According to HISS+SOC, the (100) surface of Cs2SnCl3Br in I4mm, #107 (13.7 Å slab) has an E_vac − E_CBM of 2.41 eV.

According to SOGGA, substitutional titanium on the gallium site (site 1 of 2) in MnGa2S3Te in P1, #1 (1 out of 10) has a total magnetization of the cell of 24 μB and a largest atomic spin magnetic moment of 4.197 μB.